Ti [P63/mmc, #194], C at an interstitial site (C_i), CH4/H2 atmosphere at 1 bar per gas, in the absence of compound formation by r²SCAN+rVV10 on rescaled r²SCAN geometries (remark: the same calculation in r2SCAN missed its lab check on heats of solution; beyond the dilute limit, so only a formal value) -> log10 of the equilibrium concentration of dissolved C in atoms per host atom at 100 °C 20.2, log10 of the equilibrium concentration of dissolved C in atoms per host atom at 400 °C 13.5, log10 of the equilibrium concentration of dissolved C in atoms per host atom at 800 °C 10.7
amorphous mixed oxide of indium, gallium and zinc in the atomic proportions 2:1:1, O atom (bonded to 2 In, 1 Ga and 1 Zn; 2.92 Å from the defect) at interstitial H (charge -1; as H on metal; nearest metals Ga at 1.8 Å, In at 2.0 Å, Zn at 2.5 Å, In at 3.1 Å and Ga at 3.2 Å) by r2SCAN (remark: not checked against measurements; a learned potential made the glass; usually not the lowest form at this charge; without the cell's charged background, about 0.2 eV higher per unit of positive charge; with the core hole its sign may differ) -> initial-state contribution to the O 1s binding energy shift from the average over O atoms in the defect-free film 0.17 eV, defect-induced initial-state shift in the O 1s binding energy of the same atom -0.14 eV
Σ13 (431)[-111] symmetric tilt grain boundary in CsCl-type IrAl by PBEsol (remark: not checked against measurements) -> work of separation of the interface 3.32 J/m^2
amorphous mixed oxide of indium, gallium and zinc in the atomic proportions 2:1:2, O atom (bonded to 3 In and 1 Zn at 2.02 to 2.24 Å), defect-free, melt-quenched sample 2 by r2SCAN (remark: such values missed their lab check; a learned potential made the glass) -> electric quadrupole coupling constant C_Q of the O-17 nucleus -2.29 MHz, η (EFG) 0.62
Heusler LuCu2In [Fm-3m, #225], structure optimized with r2SCAN by HSE06 + Boltzmann transport with a constant mean free path (remark: the same calculation in r2SCAN missed its lab check; the mean Hall coefficient's sign depends on the scattering that is assumed) -> 295 K ordinary Hall coeff. (low field, − for electrons, + for holes) -0.145 ×10⁻¹⁰ m³/C
aqueous cleavage of the Si-N bond of Si(OSi(OH)3)(OH)2-NHSiH3 (a cluster model of nitride with silica on it) by water, associative route in pure H₂O, 3 explicit waters in addition to the reactants by LC-ωPBE-D3(BJ)/SMD//B3LYP-D4 (remark: this method missed its lab check; the change with temperature is unreliable; ωB97M-V's Si-N barriers are far below those from measured etch rates) -> log10 of the pseudo-first-order Eyring rate constant per bond in s⁻¹ at 80 °C in pure water -0.1, log10 of the pseudo-first-order Eyring rate constant per bond in s⁻¹ at 160 °C in pure water 0.5
dissociative electron ionisation of an isolated ReO3F molecule into ReO2F⁺, atomic oxygen and 2 outgoing electrons by B2GP-PLYP-D3(BJ)//ωB97X-D3(BJ) (remark: not checked against measurements) -> 0 K thermochemical limit for the reaction 16.31 eV
amorphous InGaZnO4 (a-InGaZnO4), O atom (bonded to 3 In and 1 Ga; 3.29 Å from the defect) at interstitial H (charge -1; as H on metal; nearest metals Zn at 1.7 Å, In at 1.9 Å, Zn at 2.4 Å, In at 3.1 Å and Ga at 3.5 Å) by r2SCAN (remark: not checked against measurements; a learned potential made the glass; usually not the lowest form at this charge; without the cell's charged background, about 0.2 eV higher per unit of positive charge; with the core hole its sign may differ) -> initial-state contribution to the O 1s binding energy shift from the average over O atoms in the defect-free film 0.20 eV, defect-induced initial-state shift in the O 1s binding energy of the same atom -0.17 eV
reaction of [Zn(H2O)6]²⁺ with CH5N in water to give [Zn(CH5N)(H2O)5]²⁺ and H2O, ligand, in any protonation state: methylamine by PBE0-D3(BJ)/SMD//B3LYP-D4 with 12 explicit outer waters (remark: the same calculation in ωB97M-V/SMD missed its lab check; the method's mean absolute error on like measurements is 2.2 log units) -> decadic logarithm of the complexation constant at 25 °C 4.1
loss of one O atom from adsorbed HCOOH to the Rh(111) surface, leaving CHOH* and O*, at a CH2CHCH2 precoverage of 3.0 per nm², supercell area of 1.01 nm² by harmonic transition-state theory on r²SCAN+rVV10//rev-vdW-DF2 (remark: the same calculation in rev-vdW-DF2 missed its lab check on clean surfaces' barriers; the slab's lower magnetic state isn't used) -> log10(k_f/s⁻¹) at 200 °C 3.7, log10(k_f/s⁻¹) at 300 °C 5.2, log10(k_f/s⁻¹) at 400 °C 6.3, base-10 logarithm of the per-site reverse rate constant in s⁻¹ at 300 °C and unit coverages 5.6, log10 γ (reaction probability per gas-phase collision with the surface, no blocking by the layer, 300 °C) -5.3
H interstitial in amorphous In-Ga-O (In:Ga = 2:1), site average by HISS (remark: a learned potential made the glass; not checked against measurements) -> smallest single-jump barrier for the proton to move to another O, charge +1 0.82 eV
rutile TiO2 with 1 Hf for Ti in 8 formula units, (110) film at +2% biaxial strain, space group Cm, the ideal rutile cell's axes a ≤ b, single domain at 0 K and fixed strain by PBEsol (remark: the same calculation in r2SCAN+rVV10 missed its lab check; functionals disagree on whether it's polar; for one orientation of the dopants; the cell is polar, so this may be a frozen ferroelectric's response; undoped rutile TiO2 comes out much too soft) -> ΔD/(ε_0 ΔE) normal to the film between E = ±1 MV/cm 93.7, induced OOP polarization at a bias field of 1 MV/cm 8.21 μC/cm2, out-of-plane energy storage density at 1 MV/cm 4.04 J/cm³
the reaction Co(PF3)4* → Co(PF3)3* + PF3* on Si-terminated CoSi2(111) by harmonic transition-state theory on RPBE//rev-vdW-DF2 (remark: the surface itself rearranges; the saddle is mainly another motion than the bond's breaking) -> log10(k_f/s⁻¹) at 200 °C 1.5, log10(k_f/s⁻¹) at 300 °C 3.4, log10(k_f/s⁻¹) at 400 °C 4.7
V_O with 2 added H near the a-HfO2/a-InGa3Zn2O8 interface, z = 2.5 Å into amorphous InGa3Zn2O8, with z = 0 at interface 1 by r2SCAN (remark: one site in one model; not checked against measurements) -> binding energy of 2 H relative to free atoms (positive = bound), in charge state +1 before and after 4.89 eV, binding energy of 2 H relative to free atoms (positive = bound), in charge state 0 before and after 4.22 eV
WS2/MoS2/WS2 trilayer with a 3R-type lower interface and a 2H-type upper interface (AbA BcB CbC), stacking notation starts at the bottom, capitals mark anions, common in-plane lattice imposed on the layers by rev-vdW-DF2 (remark: not checked against measurements) -> absolute VBM position (referenced to the vacuum above) -5.527 eV, conduction band minimum relative to the top vacuum level -4.404 eV
bare Cu(111) surface, reaction C11H19O2* + H2 → Hthd + H* at a full inhibitor layer of 2,2,6,6-tetramethyl-3,5-heptanedione (enol) (bound by Hthd → C11H19O2* + ½ H2; 1.3 per nm²), surface cell area 1.48 nm² by RPBE//r²SCAN+rVV10 (remark: r2SCAN+rVV10 missed its lab check on layers' densities and losses) -> activation energy E_a referenced to the adsorbed state 0.15 eV, apparent activation energy relative to the separated reactants 0.37 eV, reaction energy to the adsorbed products, relative to the separated reactants -1.33 eV, reaction energy to the fully separated products, referenced to the separated reactants -1.99 eV, reaction energy for desorption of the gaseous product -0.65 eV
decomposition of adsorbed SiIN(C(CH3)(NCH(CH3)2))(CH(CH3)2) to adsorbed N,N'-diisopropylacetamidinate and adsorbed SiI on the Ni termination of δ-Ni2Si(100) (indexed with b < a < c), iPr-amd: N,N'-diisopropylacetamidinate by RPBE//rev-vdW-DF2 (remark: not checked against measurements; a bond is so stretched that an adsorbate may be little more than its pieces) -> reaction energy E_rxn, non-interacting separate adsorbates 0.19 eV
F⁻-induced Si–Si bond breaking in water at a SiF2-Si edge position of the H-passivated Si10 cage mimicking Si(100), 1 M etchant, 3 more waters treated explicitly, associative channel by ωB97M-V/SMD//B3LYP-D4 (remark: this method missed its lab check; no saddle was found, so a constrained structure stands in for it; in ωB97M-V/SMD it lies below a neighboring minimum, so is no barrier from that side) -> ΔG‡(TS1) vs. separated reactants (Si–F formation, 25 °C) 27.2 kJ mol⁻¹
electron-induced dipolar dissociation of gaseous MoH(CO)2 into H⁻ and Mo(CO)2⁺ by B2GP-PLYP-D3(BJ)//ωB97X-D3(BJ) (remark: not checked against measurements) -> 0 K thermochemical limit for the reaction 9.34 eV
gas-phase abstraction Pt(CH3)2(cod) + CH3 → Pt(cyclo[CH2CH2CHCHCH2CHCHCH])(CH3)2 + CH4, cod: 1,5-cyclooctadiene by PW6B95-D3(BJ)//ωB97X-D3(BJ) (remark: the same calculation in ωB97M-V missed its lab check on activation energies) -> ΔH‡(298 K) relative to separated reactants on the doublet surface 22.2 kJ mol⁻¹
reaction Ta((CH3)3CN)* → Ta(CH3C(CH2)(CH3)N)* + H* on Si-terminated TaSi2(10-12) by optB88-vdW//rev-vdW-DF2 (remark: this method puts whole depositions too far uphill) -> reaction energy E_rxn, non-interacting separate adsorbates -0.02 eV
amorphous mixed oxide of indium, gallium and zinc in the atomic proportions 2:2:1, In atom (bonded to 6 O at 2.10 to 2.50 Å), defect-free, melt-quenched sample 8 by r²SCAN with semicore states (remark: such values missed their lab check, which had only other elements; a learned potential made the glass) -> ¹¹⁵In NQCC (C_Q) 209 MHz
gaseous ZrCpCl3, name: trichloro(cyclopentadienyl)zirconium by binary-encounter-Bethe (BEB) theory on Hartree-Fock orbitals with an ωB97M-V threshold (remark: not checked against measurements; Hartree-Fock's electronic state may differ from DFT's) -> total ionization cross section at an incident electron energy of 10 eV 0.0506 Å², total ionization cross section at an incident electron energy of 12 eV 0.640 Å², total ionization cross section at an incident electron energy of 15 eV 2.96 Å², total ionization cross section at an incident electron energy of 20 eV 8.15 Å², total ionization cross section at an incident electron energy of 30 eV 15.4 Å², total ionization cross section at an incident electron energy of 50 eV 21.3 Å²
the product complex of the gas-phase reaction WCl5 + Si(NH2)4 → W(NH2)Cl4 + SiCl(NH2)3, doublet; second reactant: a molecular model of an amino group; surface modeled: silicon nitride by ωB97X-D3(BJ) -> entropy minus the summed entropies of the isolated reactants, all at 1 bar and 298 K -171.2 J/(mol K), W–N distance for the extra bond between the two reactants 2.27 angstrom, W-N MBO (additional reactant–reactant bond) 0.48, Hirshfeld charge of the first reactant fragment -0.32 e, net spin population on the first reactant fragment 0.99
SiH3OC(CH3)(CHC(CH3)(O)) adsorbed on Si-terminated MnP-type RhSi(011) (axes b < a < c) by r²SCAN+rVV10//rev-vdW-DF2 (remark: the same calculation in rev-vdW-DF2 missed its lab check; a lower, chelated state may have been missed) -> adsorption energy, with more negative values meaning stronger binding -2.13 eV, formation energy with CH4(g), H2O(g), SiH4(g) and H2(g) as reference species 3.70 eV
ZnO, O-site N paired with O-site N (N_O–N_O), charge +1, spin 1/2, about C1 symmetry, nucleus: Zn with 3 O at 1.92 to 1.93 Å and 1 N at 2.16 Å, 2.16 Å from the atom with the most spin by DD-PBE0 on HSE06 geometries (remark: this charge is never the stable one; the isotropic part lacks core polarization) -> isotropic part of the zinc-67 hyperfine coupling 11.6 MHz, axial hyperfine parameter b(⁶⁷Zn) (where A∥ = a + 2b) 1.98 MHz
gas-phase reaction WH6 + NH3 → WH5(NH2) + H2 by ωB97M-V//PBE0-D3(BJ) (remark: not checked against measurements; the reactants first form a complex; the barrier from the reactants' complex may be much higher) -> enthalpy of activation, ΔH‡, at T = 298 K for a single step, with separated reactants as the zero of enthalpy -4.4 kJ mol⁻¹, ΔG‡ (298 K, 1 bar), one step, relative to separated reactants 37 kJ mol⁻¹, ΔG‡ (500 K, 1 bar), one step, relative to separated reactants 65 kJ mol⁻¹, ΔG‡ (700 K, 1 bar), one step, relative to separated reactants 92 kJ mol⁻¹
amorphous mixed oxide of indium, gallium and zinc in the atomic proportions 3:1:2, O atom (neighbours Zn at 1.89 Å (which has 4 O), In at 2.05 Å (4 O), In at 2.08 Å (5 O); 3.48 Å from the defect) at interstitial H (charge -1; as H on metal; nearest metals Zn at 1.7 Å, In at 2.0 Å, Ga at 2.9 Å, Zn at 2.9 Å and Zn at 3.2 Å) by r²SCAN ΔSCF (remark: not checked against measurements; a learned potential made the glass; usually not the lowest form at this charge; without the cell's charged background, about 0.2 eV higher per unit of positive charge) -> O 1s core-level binding energy shift relative to the O average in the defect-free film -0.14 eV
the gas-phase reaction SnMe3(OtBu) → SnMe3 + OtBu by r²SCAN-D4//PBE0-D3(BJ) (remark: not checked against measurements) -> bond strength as the dissociation enthalpy at T = 298 K 324.8 kJ mol⁻¹
splitting of chemisorbed MoOCl2 into adsorbed MoCl2 and an oxygen adatom on Si-terminated Mo5Si3(110) by optB88-vdW//rev-vdW-DF2 (remark: this method puts whole depositions too far uphill) -> reaction energy E_rxn, non-interacting separate adsorbates -0.68 eV
gas-phase ion-pair formation e⁻ + Rh(Me-amd)(cod) → Rh(cod)⁺ + Me-amd⁻ + e⁻, Me-amd: N,N'-dimethylacetamidinato, cod: 1,5-cyclooctadiene by PBE0-D3(BJ)//ωB97X-D3(BJ) (remark: not checked against measurements) -> 0 K thermochemical limit for the reaction 8.07 eV
Si(100)-(2×1), with one H on each dimer atom, carrying the product of Si-H* + RuCpEt(CO)2 → Si-RuEt(CO)2* + CpH, H2 adsorbed, 1.18 nm² cell by transition-state theory on optB88-vdW//r²SCAN+rVV10 (remark: not checked against measurements; includes a rearrangement of the surface) -> Arrhenius activation energy of molecular desorption at 250 °C 0.62 eV, decadic logarithm of the molecular desorption rate constant in s⁻¹ at 150 °C 8.0, decadic logarithm of the molecular desorption rate constant in s⁻¹ at 250 °C 9.4, decadic logarithm of the molecular desorption rate constant in s⁻¹ at 350 °C 10.3, decadic logarithm of the molecular desorption rate constant in s⁻¹ at 450 °C 11.0